- LiHgBiF$_6$ (P3, trigonal), ε_[0001] = +0.5%, uniaxial: GGA-PBEsol energy relative to the unstrained cell 0.076 meV/atom, uniaxial stress, positive in tension 0.395 GPa